| crystal | symmetry | theory | result |
|---|---|---|---|
| NiVBr6 | P-31m | r2SCAN+U+rVV10 shifted to the HSE06 gap | refractive index at 589 nm (E ⊥ c) 1.82; refractive index for 589 nm light polarised parallel to the c-axis 0.57 |
| Ca6In5Bi | Cmmm | DFT (r2SCAN) | average volume of calcium atoms by Bader partitioning 15.7 Å3; average volume of indium atoms by Bader partitioning 40.9 Å3; average volume of bismuth atoms by Bader partitioning 46.9 Å3 |
| K2AgAcF8 | P-1 | r2SCAN shifted to the HSE06 gap | RI (long-wavelength limit) 1.57; high-frequency dielectric constant 2.47; index of refraction at 589 nm 1.61; long-wavelength Δn 0.210; birefringence value (Δn) at λ = 589 nm 0.253; V-number 16 |
| NbBr2Cl2 | Immm | r2SCAN+rVV10 | magnitude of the Cl quadrupole coupling constant 8.46 MHz; highest Cl NQR frequency 4.27 MHz |